Pu4S3OF4 (I-42m) / BEEF-vdW (remark: doubtful) / DOS near E_F (about ±0.4 eV): 1.366 states/eV per atom / spin polarization around the Fermi energy: 99.99 %
KRhTe2 (R3m), point defect Mn_Rh, site fraction 1/7 / PBEsol / net spin magnetic moment per cell: 4 μB / largest atomic spin magnetic moment: 3.726 μB
Fe9CoPt2 (P4/mmm), point defect Zn_Fe (site 1 of 4), site fraction 1/18 / r2SCAN / energy of substitution: 0.10 eV
Sc2Co2Zn (Immm), (100) surface, 11.8 Å film / rev-vdW-DF2 / work function Φ: 3.99 eV
UBC (Cmcm), neutral H interstitial, 24-atom cell / PBEsol+SOC / DOS near E_F (about ±0.4 eV): 1.333 states/eV per atom
Ra2Sn (Fm-3m), (111)-oriented surface, slab thickness = 9.8 Å / PBEsol (remark: doubtful) / work function Φ: 2.12 eV
zinc telluride (ZnTe) (P6_422), point defect Cd_Zn, site fraction 1/12 / r2SCAN / lattice parameter a: 4.315 Å / cell length c: 9.779 Å / mean distance between the dopant and its 4 nearest neighbours: 2.832 Å / ΔV_atom/V_atom: 1.724 %
Ti4Al (Imma), (100)-oriented surface, slab thickness = 4.4 Å / PBEsol / surface energy per unit area: 1.99 J/m2